We ran a collision-limit estimate on CCSD(T)//PBE0-D3(BJ) with Lindemann falloff on the gas-phase reaction cyclo[CH(SiI3)CHCHCHCH] → Cp + SiI3 (remark: not checked against measurements) and found that its log k upper limit (base 10, k in s⁻¹) at 300 °C and 100 Pa N$_2$ is -6.3. When the gas-phase reaction Si2Cl6 → 2 SiCl3 is calculated with a collision-limit estimate on ωB97M-V//PBE0-D3(BJ) with Lindemann falloff (remark: not checked against measurements), the log k upper limit (base 10, k in s⁻¹) at 300 °C and 100 Pa N$_2$ is -9.8. When the gas-phase reaction CoI2 → CoI + I is calculated with a collision-limit estimate on CCSD(T)//PBE0-D3(BJ) with Lindemann falloff (remark: not checked against measurements; spin-orbit coupling is treated only roughly; a large T1 diagnostic), the log k upper limit (base 10, k in s⁻¹) at 300 °C and 100 Pa N$_2$ is -16.1. We ran a collision-limit estimate on r2SCAN-D4//PBE0-D3(BJ) with Lindemann falloff on the gas-phase reaction Al(CH3CH(CH3)O)(N(CH3)2)2 → Al(CH3CH(CH3)O)(N(CH3)2) + N(CH3)2 (remark: not checked against measurements) and found that its log k upper limit (base 10, k in s⁻¹) at 300 °C and 100 Pa N$_2$ is -11.6. We ran a collision-limit estimate on CCSD(T)//PBE0-D3(BJ) with Lindemann falloff on the gas-phase reaction Mo(C6H6)(CO)3 → Mo(CO)3 + C6H6 (remark: not checked against measurements) and found that its log k upper limit (base 10, k in s⁻¹) at 300 °C and 100 Pa N$_2$ is -6.6. When the gas-phase reaction AlH2(EtCp) → AlH2 + EtCp is calculated with a collision-limit estimate on r2SCAN-D4//PBE0-D3(BJ) with Lindemann falloff (remark: not checked against measurements), the log k upper limit (base 10, k in s⁻¹) at 300 °C and 100 Pa N$_2$ is -10.1. When the gas-phase reaction CO2 → CO + O is calculated with a collision-limit estimate on CCSD(T)//PBE0-D3(BJ) with Lindemann falloff (remark: not checked against measurements; the products need a change of spin), the log k upper limit (base 10, k in s⁻¹) at 300 °C and 100 Pa N$_2$ is -36.4. We ran a collision-limit estimate on ωB97M(2)//PBE0-D3(BJ) with Lindemann falloff on the gas-phase reaction AlH(CH3)Br → Al(CH3)Br + H (remark: not checked against measurements) and found that its log k upper limit (base 10, k in s⁻¹) at 300 °C and 100 Pa N$_2$ is -15.6. When the gas-phase reaction cyclo[C(CH3)(SiI3)CHCHCHCH] → MeCp + SiI3 is calculated with a collision-limit estimate on CCSD(T)//PBE0-D3(BJ) with Lindemann falloff (remark: not checked against measurements), the log k upper limit (base 10, k in s⁻¹) at 300 °C and 100 Pa N$_2$ is -4.5. We ran a collision-limit estimate on ωB97M-V//PBE0-D3(BJ) with Lindemann falloff on the gas-phase reaction Ti(N(CH3)2)2Cl2 → Ti(CH3NCH2)(N(CH3)2)Cl2 + H (remark: not checked against measurements; unsure, as CCSD(T) disagrees) and found that its log k upper limit (base 10, k in s⁻¹) at 300 °C and 100 Pa N$_2$ is -12.0. When the gas-phase reaction Sc(N(CH3)2)3 → ScH(N(CH3)2)2 + CH3NCH2 is calculated with transition-state theory on ωB97M(2)//PBE0-D3(BJ) with Lindemann falloff (remark: the same calculation in ωB97M-V missed its lab check on main-group rates; the saddle lies below the separated products), the log k upper limit (base 10, k in s⁻¹) at 300 °C and 100 Pa N$_2$ is 1.5. We ran a collision-limit estimate on r2SCAN-D4//PBE0-D3(BJ) with Lindemann falloff on the gas-phase reaction [CH3][N]1[SiH]2[N]([CH3])[C]12[CH3] → [CH3][N]1[SiH]2[N][C]12[CH3] + CH3 (remark: not checked against measurements) and found that its log k upper limit (base 10, k in s⁻¹) at 300 °C and 100 Pa N$_2$ is -4.0. We ran a collision-limit estimate on r2SCAN-D4//PBE0-D3(BJ) with Lindemann falloff on the gas-phase reaction RuCp2 → RuCp + Cp (remark: not checked against measurements) and found that its log k upper limit (base 10, k in s⁻¹) at 300 °C and 100 Pa N$_2$ is -30.1. We ran a collision-limit estimate on r2SCAN-D4//PBE0-D3(BJ) with Lindemann falloff on the gas-phase reaction Al(N(CH3)2)I2 → Al(N(CH3)2)I + I (remark: not checked against measurements) and found that its log k upper limit (base 10, k in s⁻¹) at 300 °C and 100 Pa N$_2$ is -12.8. When the gas-phase reaction CH2C(OH)CHCO → CH2C(CH)OH + CO is calculated with a collision-limit estimate on CCSD(T)//PBE0-D3(BJ) with Lindemann falloff (remark: not checked against measurements; a species has a lower, rearranged form; the products need a change of spin), the log k upper limit (base 10, k in s⁻¹) at 300 °C and 100 Pa N$_2$ is -6.8. We ran a collision-limit estimate on CCSD(T)//PBE0-D3(BJ) with Lindemann falloff on the gas-phase reaction SiH3N(C(CH3)(NCH(CH3)2))(CH(CH3)2) → SiH3N(C(CH3)(NCH(CH3)2))(CHCH3) + CH3 (remark: not checked against measurements) and found that its log k upper limit (base 10, k in s⁻¹) at 300 °C and 100 Pa N$_2$ is -9.8. When the gas-phase reaction TiF3 → TiF2 + F is calculated with a collision-limit estimate on PBE0-D3(BJ) with Lindemann falloff (remark: not checked against measurements), the log k upper limit (base 10, k in s⁻¹) at 300 °C and 100 Pa N$_2$ is -40.4. When the gas-phase reaction Al(CH3)ClI → Al(CH3)Cl + I is calculated with a collision-limit estimate on r2SCAN-D4//PBE0-D3(BJ) with Lindemann falloff (remark: not checked against measurements), the log k upper limit (base 10, k in s⁻¹) at 300 °C and 100 Pa N$_2$ is -14.6. When the gas-phase reaction SiCl3N(CH3)2 → SiCl3N(CH2)(CH3) + H is calculated with a collision-limit estimate on PBE0-D3(BJ) with Lindemann falloff (remark: not checked against measurements), the log k upper limit (base 10, k in s⁻¹) at 300 °C and 100 Pa N$_2$ is -16.7. We ran a collision-limit estimate on ωB97M(2)//PBE0-D3(BJ) with Lindemann falloff on the gas-phase reaction Ni(EtCp)2 → Ni(EtCp) + EtCp (remark: not checked against measurements) and found that its log k upper limit (base 10, k in s⁻¹) at 300 °C and 100 Pa N$_2$ is -13.1. When the gas-phase reaction Al(Me-amd)Cl2 → Al(CH3)Cl2 + CH3NCNCH3 (Me-amd: N,N'-dimethylacetamidinate) is calculated with transition-state theory on r2SCAN-D4//PBE0-D3(BJ) with Lindemann falloff (remark: the same calculation in ωB97M-V missed its lab check on main-group rates; the saddle lies below the separated products; a bond opens before this saddle, over an unknown barrier), the log k upper limit (base 10, k in s⁻¹) at 300 °C and 100 Pa N$_2$ is -7.9. We ran a collision-limit estimate on PBE0-D3(BJ) with Lindemann falloff on the gas-phase reaction SiBrCl3 → SiBrCl2 + Cl (remark: not checked against measurements) and found that its log k upper limit (base 10, k in s⁻¹) at 300 °C and 100 Pa N$_2$ is -23.1. When the gas-phase reaction MoH2(EtCp)2 → MoH2(EtCp) + EtCp is calculated with a collision-limit estimate on ωB97M-V//PBE0-D3(BJ) with Lindemann falloff (remark: not checked against measurements; unsure, as CCSD(T) disagrees; a ground state's spin is unsure; the products need a change of spin), the log k upper limit (base 10, k in s⁻¹) at 300 °C and 100 Pa N$_2$ is -20.4. We ran a collision-limit estimate on PBE0-D3(BJ) with Lindemann falloff on the gas-phase reaction BHBr2 → BHBr + Br (remark: not checked against measurements) and found that its log k upper limit (base 10, k in s⁻¹) at 300 °C and 100 Pa N$_2$ is -26.0. When the gas-phase reaction CuCl → Cu + Cl is calculated with a collision-limit estimate on r2SCAN-D4//PBE0-D3(BJ) with Lindemann falloff (remark: not checked against measurements), the log k upper limit (base 10, k in s⁻¹) at 300 °C and 100 Pa N$_2$ is -26.8. We ran a collision-limit estimate on PBE0-D3(BJ) with Lindemann falloff on the gas-phase reaction Cu(hfac)2 → Cu(hfac) + hfac (hfac: hexafluoroacetylacetonate) (remark: not checked against measurements) and found that its log k upper limit (base 10, k in s⁻¹) at 300 °C and 100 Pa N$_2$ is -7.7. When the gas-phase reaction MoHCp(CO)3 → MoCp(CO)3 + H is calculated with a collision-limit estimate on ωB97M-V//PBE0-D3(BJ) with Lindemann falloff (remark: not checked against measurements), the log k upper limit (base 10, k in s⁻¹) at 300 °C and 100 Pa N$_2$ is -9.4. When the gas-phase reaction MoH2(EtCp)2 → Mo(EtCp)2 + H2 is calculated with a collision-limit estimate on PBE0-D3(BJ) with Lindemann falloff (remark: not checked against measurements; the products need a change of spin), the log k upper limit (base 10, k in s⁻¹) at 300 °C and 100 Pa N$_2$ is 6.7. We ran a collision-limit estimate on CCSD(T)//PBE0-D3(BJ) with Lindemann falloff on the gas-phase reaction SiI3OCH(CH2N(CH3)2)(CH3) → SiI3OCH(CH2NCH3)(CH3) + CH3 (remark: not checked against measurements; a species has a lower, rearranged form) and found that its log k upper limit (base 10, k in s⁻¹) at 300 °C and 100 Pa N$_2$ is -9.0. When the gas-phase reaction SiH3OC(CF3)(CHC(CF3)(O)) → SiH3OC(CF3)(CHCO) + CF3 is calculated with a collision-limit estimate on ωB97M(2)//PBE0-D3(BJ) with Lindemann falloff (remark: not checked against measurements), the log k upper limit (base 10, k in s⁻¹) at 300 °C and 100 Pa N$_2$ is -11.0. We ran a collision-limit estimate on PBE0-D3(BJ) with Lindemann falloff on the gas-phase reaction NbH3Cp2 → NbHCp2 + H2 (remark: not checked against measurements; the products need a change of spin) and found that its log k upper limit (base 10, k in s⁻¹) at 300 °C and 100 Pa N$_2$ is 6.5. We ran a collision-limit estimate on ωB97M(2)//PBE0-D3(BJ) with Lindemann falloff on the gas-phase reaction CH2CHC(O)CHCHCCH → CHCCHCHCO + CH2CH (remark: not checked against measurements) and found that its log k upper limit (base 10, k in s⁻¹) at 300 °C and 100 Pa N$_2$ is -13.7.